DFT results

r2SCAN gives Ba2GaF8 (space group P-1) a n(Ba 5p) per atom summed over filled states of 5.9, an occupied Ba 5p band center relative to the Fermi level of -8.58 eV, a n(Ga 4s) per atom summed over filled states of 0.4, an occupied Ga 4s band center relative to the Fermi level of -4.82 eV, a n(Ga 4p) per atom summed over filled states of 0.5 and an occupied Ga 4p band center relative to the Fermi level of -2.99 eV.
r2SCAN predicts that HfCoRuGa (space group F-43m) has a n(Hf 5d) per atom summed over filled states of 3.0, an occupied Hf 5d band center relative to the Fermi level of -3.13 eV, a n(Co 3d) per atom summed over filled states of 7.9, an occupied Co 3d band center relative to the Fermi level of -1.97 eV, a n(Ru 4d) per atom summed over filled states of 7.5 and an occupied Ru 4d band center relative to the Fermi level of -2.71 eV.
r2SCAN predicts that SrAgInF₆ (space group P4₂nm, #102) has a n(F 2p) per atom summed over filled states of 5.7 and a fluorine 2p band centre (filled states only, valence band top at zero) of -3.68 eV.
r2SCAN gives Sr2YAgS4 (space group P2/m) a n(Ag 4d) per atom summed over filled states of 9.9, a silver 4d band centre (filled states only, valence band top at zero) of -2.61 eV, a n(Y 4d) per atom summed over filled states of 1.7, a n(S 3p) per atom summed over filled states of 5.2 and a sulfur 3p band centre (filled states only, valence band top at zero) of -2.45 eV.
r²SCAN+rVV10 gives C₁₄H₁₀Cl₃NO₄ (space group C2, #5) a n(N 2p) per atom summed over filled states of 3.9, a nitrogen 2p band centre (filled states only, valence band top at zero) of -7.46 eV, a n(Cl 3p) per atom summed over filled states of 5.0 and a chlorine 3p band centre (filled states only, valence band top at zero) of -3.07 eV.
r2SCAN predicts that CrMn2GaC (space group P4/mmm) has a n(Cr 3d) per atom summed over filled states of 5.2, an occupied Cr 3d band center relative to the Fermi level of -1.93 eV, a n(Mn 3d) per atom summed over filled states of 5.5, an occupied Mn 3d band center relative to the Fermi level of -2.80 eV, a n(Ga 4s) per atom summed over filled states of 1.3 and an occupied Ga 4s band center relative to the Fermi level of -7.20 eV.
r2SCAN predicts that tetragonal Ba₂MgSi₂O₇ has a n(Ba 5p) per atom summed over filled states of 5.9, a barium 5p band centre (filled states only, valence band top at zero) of -9.84 eV, a n(Si 3p) per atom summed over filled states of 0.9, a silicon 3p band centre (filled states only, valence band top at zero) of -3.37 eV, a n(O 2p) per atom summed over filled states of 5.3 and an oxygen 2p band centre (filled states only, valence band top at zero) of -1.79 eV.
r2SCAN predicts that La₅Co₂Ag₂ (space group Cmce, #64) has a n(Ag 4d) per atom summed over filled states of 9.7 and an occupied Ag 4d band center relative to the Fermi level of -5.13 eV.
r2SCAN gives YPd₅Ga₇ (space group Imm2, #44) a n(Ga 4p) per atom summed over filled states of 2.1 and an occupied Ga 4p band center relative to the Fermi level of -3.71 eV.
r2SCAN predicts that SrPdAuAl₂ (space group P4/nmm, #129) has a n(Pd 4d) per atom summed over filled states of 9.4, an occupied Pd 4d band center relative to the Fermi level of -3.59 eV, a n(Au 5d) per atom summed over filled states of 9.6, an occupied Au 5d band center relative to the Fermi level of -5.39 eV, a n(Al 3p) per atom summed over filled states of 2.4 and an occupied Al 3p band center relative to the Fermi level of -2.87 eV.
r²SCAN+rVV10 predicts that C12H16Cd5Cl2N28O2 (space group P-1) has a n(Cd 4d) per atom summed over filled states of 10, a cadmium 4d band centre (filled states only, valence band top at zero) of -6.80 eV, a n(C 2p) per atom summed over filled states of 2.7, a carbon 2p band centre (filled states only, valence band top at zero) of -5.39 eV, a n(O 2p) per atom summed over filled states of 4.5 and an oxygen 2p band centre (filled states only, valence band top at zero) of -4.00 eV.
r2SCAN gives γ0-Li₂ZnSiO₄ a n(Zn 3d) per atom summed over filled states of 9.9, a zinc 3d band centre (filled states only, valence band top at zero) of -3.83 eV, a n(Si 3p) per atom summed over filled states of 0.9, a silicon 3p band centre (filled states only, valence band top at zero) of -3.85 eV, a n(O 2p) per atom summed over filled states of 5.3 and an oxygen 2p band centre (filled states only, valence band top at zero) of -2.30 eV.